Simulation summary

Crystal	Space group	System	Functional	Remark	Result
a-InGaZnO4 (low density, 5.24 g/cc)	-	O atom (neighbours Ga at 1.90 Å (which has 4 O), Ga at 1.96 Å (3 O), Ga at 1.99 Å (4 O); 2.03 Å from the defect) at an O vacancy (charge 0; the missing O was bonded to 2 Ga and 1 Zn; nearest metals Ga at 1.7 Å, Ga at 1.8 Å, Zn at 1.9 Å, Zn at 2.9 Å and Zn at 3.6 Å), broadened by 1 eV, energy scale aligned to the experimental peak of ZnO	LAK with a full core hole on r2SCAN geometries	such values missed their lab check; a learned potential made the glass	onset of the O K-edge absorption (where the cross-section reaches 0.25 Mb) 531.92 eV; centroid of the O K-edge absorption (over 528 to 548 eV) 538.38 eV; peak energy of the O K-edge absorption (1st of 3 peaks) 534.3 eV; peak energy of the O K-edge absorption (2nd of 3 peaks) 536.8 eV; peak energy of the O K-edge absorption (3rd of 3 peaks) 547.2 eV
bare Rh(111)	-	reaction GeH4 → GeH3* + H* (dissociative adsorption), 0.99 nm² cell	rev-vdW-DF2//r2SCAN+rVV10	not checked against measurements; its electronic state is in doubt; other bonds change too; r2SCAN+rVV10's magnetism here may be an artefact	reaction energy (from the separated reactants to the product) -3.55 eV
gas-phase reaction RuCp2 + SiCl(OSiH3)3 → RuCpCl + Si(OSiH3)3(cyclo[CHCHCHCHCH])	-	second reactant: a molecular model of a chloride; surface modeled: silica	transition-state theory with Eckart tunneling on ωB97M-V//ωB97X-D3(BJ)	not checked against measurements	log10 of the rate constant in cm³ molecule⁻¹ s⁻¹ (100 °C, high-pressure limit) -48.3; log10 of the rate constant in cm³ molecule⁻¹ s⁻¹ (200 °C, high-pressure limit) -41.6; log10 of the rate constant in cm³ molecule⁻¹ s⁻¹ (300 °C, high-pressure limit) -37.2; log10 of the rate constant in cm³ molecule⁻¹ s⁻¹ (400 °C, high-pressure limit) -34.1
gaseous Co(MeCp)2	-	name: bis(methylcyclopentadienyl)cobalt	r2SCAN-D4//ωB97X-D3(BJ)	the double hybrid and the other functionals disagree	vertical ionization energy 5.22 eV; adiabatic ionization energy 5.02 eV
gaseous ZrF2(NMe2)2	-	name: bis(dimethylamido)difluorozirconium	ωB97M-V//ωB97X-D3(BJ)	-	N 2p share of the orbital emptied by vertical ionization 67 %; H 1s share of the orbital emptied by vertical ionization 17 %; Zr 4d share of the orbital emptied by vertical ionization 8 %; root-mean-square radius of the orbital emptied by vertical ionization 1.5 Å
neutral Cr atom interacting with a neutral In atom in vacuum	-	spin treatment: unrestricted, state: lowest found	scalar-relativistic CCSD(T)	unlike r2SCAN's	net number of unpaired spins (0.3 Å apart) 1; net number of unpaired spins (1.4 Å apart) 7; net number of unpaired spins (1.6 Å apart) 3
vacancy-compensated Sr-doped Pca2₁ ZrO2, Sr on 3.12% of cation sites and vacancies on 1.56% of O sites	-	(001) film, -3% epitaxial strain, one Zr31SrO63 SQS supercell	r2SCAN	not checked against measurements	lattice constant a 5.138 Å; lattice constant b 4.925 Å; lattice constant c 5.226 Å
Ba3Pb5	Cmcm	at the r2SCAN equilibrium geometry, lattice constants ordered b < a < c	r2SCAN + spin-orbit coupling + Boltzmann transport with a constant mean free path	not checked against measurements	transverse orbital magnetoresistance Δρ/ρ (averaged over three axes, with field times mean free path at 100 T nm) 3.0 %; transverse orbital magnetoresistance Δρ/ρ (averaged over three axes, with field times mean free path at 1000 T nm) 92 %; longitudinal orbital magnetoresistance Δρ/ρ (averaged over three axes, with field times mean free path at 100 T nm) 1.2 %; longitudinal orbital magnetoresistance Δρ/ρ (averaged over three axes, with field times mean free path at 1000 T nm) 25 %
amorphous GaZnO_x (Ga/Zn = 1/2)	-	O vacancy (charge +1; the missing O was bonded to 4 Zn; nearest metals Zn at 1.8 Å, Zn at 2.4 Å, Zn at 2.5 Å, Zn at 2.5 Å and Ga at 3.2 Å)	HSE06	not checked against measurements; a learned potential made the glass	energy relative to the mean of the two neighbouring charge states (positive if this form is never stable) 0.33 eV
SiIOCH(CH3)2(ads) → SiOCH(CH3)2(ads) + I(ads) on Si-terminated C54-phase TiSi2(111)	-	-	optB88-vdW//rev-vdW-DF2	not checked against measurements	reaction energy (each species adsorbed separately) 0.11 eV
amorphous indium gallium zinc oxide with an atomic ratio of In:Ga:Zn = 10:1:1	-	O atom (bonded to 3 In and 1 Zn at 1.97 to 2.43 Å), defect-free quenched configuration #3	r2SCAN	such values missed their lab check; a learned potential made the glass	quadrupole coupling C_Q of ¹⁷O 3.10 MHz; field-gradient asymmetry η 0.70
wurtzite zinc(II) oxide	P63mc	complex formed by a N dopant on an O site and a missing Zn atom, q = +1, S = 1, approximate C1 symmetry	HSE06	-	net spin on all the N atoms 0.87 electrons; net spin on all the O atoms 0.96 electrons; net spin on all the Zn atoms 0.17 electrons
α-quartz silicon dioxide	-	Hg dopant on a Si site, total magnetic moment 0 μB for q = 0 and 1 μB for q = -1, metastable configuration at q = 0	HSE06	-	transition level above valence band (0/-1) 2.33 eV; transition level below conduction band (0/-1) 5.49 eV
second transition state in the aqueous cleavage of the Hf-N bond of Hf(OH)3-NHHf(OH)3 (a cluster model of the oxidised surface of a nitride of Hf) by H2O2 (keeping its O-O bond)	-	3 further explicit waters, etchant at 1 mol/L, a path on which the metal first binds the new group; at this point: Hf-O forms and H transfer	B3LYP-D4/C-PCM	-	Hf-N distance (bond to the leaving group) 2.356 Å; magnitude of the imaginary frequency 601 cm-1; Hf-O distance (forming bond) 2.165 Å; angle between the forming bond and the bond to the leaving group 84 degrees
reaction Ru(CH3)Cp(CO)2(g) + 8 CH3CH(CH3)OH(g) → Ru(s) + 8 CH3C(CH2)OH(g) + 2 CO(g) + 6 CH4(g)	-	-	r2SCAN+rVV10//rev-vdW-DF2	this method missed its lab check, putting depositions too far uphill	electronic reaction energy 5.13 eV; reaction free energy with each gas at 1 bar (200 °C) -0.56 eV; reaction free energy with each gas at 1 bar (300 °C) -1.59 eV; reaction free energy with each gas at 1 bar (400 °C) -2.62 eV
zinc-blende indium(III) phosphide	F-43m	Sn dopant on a P site, net charge -1 per defect, number density 1 x 10^20/cm^3, scattering by free charge carriers excluded	PBEsol (partly with r2SCAN force constants) + T-matrix and Boltzmann transport	the same calculation in r2SCAN missed its lab check on dopants that give free carriers	lattice thermal conductivity at 300 K (with only the defect's mass change) 28.6 W/(m K)
Hf0.5Zr0.5O2 in the polar orthorhombic Pca2_1 structure with Mo replacing 12.5% of the cations and 6.25% of the cation sites left empty for charge compensation	-	stress-free, single Zr14Hf12Mo4O64 special quasirandom structure, collective polarization reversal through the Pbcm intermediate with oxygen crossing the cation planes	HSE06 on r2SCAN+rVV10 geometries	not checked against measurements	switching barrier 213.7 meV per formula unit
fluorinated bixbyite In2O3(111), F areal density 3.4 × 10¹⁴ cm⁻²	-	ligand transfer F* + Al(CH3)3 → CH3* + AlF(CH3)2, which hands CH3 to a top In atom (originally bonded to 3 O and 3 F), 1.78 nm² supercell	HSE06-D3(BJ)//r2SCAN+rVV10	not checked against measurements	adsorption energy before reaction (negative if bound) -1.81 eV; reaction energy (from the separated reactants to the separated products) -0.19 eV; reaction energy (from the separated reactants to the adsorbed products, before desorption) -2.76 eV; desorption energy of the gaseous product 2.57 eV
clean Si(100)-p(2×2) with buckled dimers	-	C atom (bonded to H, O and 2 C) of intact adsorbed AlMe2(OiPr), θ = 0.85 nm⁻²	HSE06 ΔSCF on r2SCAN+rVV10 geometries	its lab check passed, but had no case like this; at best metastable, as a reacted form is lower; less sure, as electrons probably drifted into a level that the hole pulls down	core-level C 1s binding energy (from the vacuum level of the adsorbate-free surface, calibrated to one measured line) 291.88 eV
hydroxylated monoclinic ZrO2(-111), with 4.5 bridging OH per nm²	-	C atom (in C3H9Si; bonded to 3 H and Si; one of 3 alike) of the adsorbed product of the step O-H* + SiMe3(NMe2) → O-SiMe3* + HNMe2, coverage 0.75 per nm²	PBEsol ΔSCF on r2SCAN+rVV10 geometries	not checked against measurements; the product may have lower forms	core-level C 1s binding-energy shift (relative to C bonded to 3 H and Si in gaseous SiMe3(NMe2)) -0.85 eV
cubic gallium(III) phosphide	-	W dopant on a Ga site	r2SCAN with HSE06 band edges	such peaks were too low in GaN	emission peak if radiative (electron capture at charge +1) 1.08 eV
bare Mo(110)	-	ordered monolayer of the thiol C11H24S (R-SH → RS* + ½ H2, R = undecyl), 4.09 molecules per nm², 2 per cell	rev-vdW-DF2	this kind of calculation missed its lab check	monolayer thickness (from the uncoated surface's top atom to the molecules', not counting H) 12.7 Å
m-Hf0.5Zr0.5O2 (010) slab in vacuum (P21/c, 8 cation layers)	-	alternating Hf and Zr planes, bare surfaces	r2SCAN+rVV10	not checked against measurements	effective coordination number in cation layer 7 (counted from the face with the higher vacuum level) 6.5; effective coordination number in cation layer 8 (counted from the face with the higher vacuum level) 5.3
Si-terminated ZrSi2(021) slab with Al substituted at one Si site 0.4 Å below the surface	-	axes c < a < b	rev-vdW-DF2	-	height of Al above the clean surface's top atoms -0.33 Å; displacement of Al from the lattice site 0.10 Å; distance from Al to the nearest Si 2.59 Å; distance from Al to the nearest Zr 2.88 Å; Bader charge of Al 0.34 e; largest displacement of a host atom 0.07 Å